EuMgF4 (space group Cmcm) was studied in r²SCAN, where its ⟨V_Bader⟩(Eu) equals 19.3 Å^3, its ⟨V_Bader⟩(Mg) equals 4.3 Å^3 and its ⟨V_Bader⟩(F) equals 14.2 Å^3.
Within r²SCAN, Rh4AgZnGa2 (space group P4/mmm) is found to have a ⟨V_Bader⟩(Rh) of 16.1 Å^3, a ⟨V_Bader⟩(Ag) of 14.1 Å^3, a ⟨V_Bader⟩(Zn) of 10.3 Å^3 and a ⟨V_Bader⟩(Ga) of 11.4 Å^3.
Within r²SCAN, Sr2YPt4Zn3 (space group P-4m2) is found to have a ⟨V_Bader⟩(Sr) of 18.4 Å^3, a ⟨V_Bader⟩(Y) of 15.6 Å^3, a ⟨V_Bader⟩(Pt) of 27.7 Å^3 and a ⟨V_Bader⟩(Zn) of 15.6 Å^3.
Within r²SCAN+rVV10, Rb2Ag2CaBr6 (space group C2/m) is found to have a ⟨V_Bader⟩(Rb) of 30.5 Å^3, a ⟨V_Bader⟩(Ag) of 23.8 Å^3, a ⟨V_Bader⟩(Ca) of 13.7 Å^3 and a ⟨V_Bader⟩(Br) of 40.7 Å^3.
MgTaRhIr (space group I-4m2) was studied in r²SCAN, where its ⟨V_Bader⟩(Mg) equals 4.8 Å^3, its ⟨V_Bader⟩(Ta) equals 13.3 Å^3, its ⟨V_Bader⟩(Rh) equals 19.6 Å^3 and its ⟨V_Bader⟩(Ir) equals 23.4 Å^3.
Pt2Zn (space group C2/m) was studied in r²SCAN, where its ⟨V_Bader⟩(Pt) equals 16.9 Å^3 and its ⟨V_Bader⟩(Zn) equals 10.1 Å^3.
La6GaSn2 (space group P-62m) was studied in r²SCAN, where its ⟨V_Bader⟩(La) equals 29.8 Å^3, its ⟨V_Bader⟩(Ga) equals 35.4 Å^3 and its ⟨V_Bader⟩(Sn) equals 44.0 Å^3.
PaCr2B6 (space group Immm) was studied in r²SCAN, where its ⟨V_Bader⟩(Pa) equals 17.3 Å^3, its ⟨V_Bader⟩(Cr) equals 8.4 Å^3 and its ⟨V_Bader⟩(B) equals 7.9 Å^3.